Simulation summary

Compound & Theory & Remark & Result \\
\hline
P on Se's site beside a vacancy of Se in the same plane in free-standing monolayer 2H-WSe2 & dielectric-dependent range-separated hybrid r2SCAN & a charge is only barely stable & most stable charge with Fermi level in mid gap -1 e; highest stable charge 1 e; lowest stable charge -1 e \\
substitutional Br on the S site in freestanding 2H-MoS₂ monolayer & r2SCAN+rVV10 & a further charge may be stable & most stable charge with Fermi level in mid gap 1 e \\
substitutional Co on the S site in freestanding 2H-WS₂ monolayer & r2SCAN+rVV10 & - & most stable charge with Fermi level in mid gap 0.00 e \\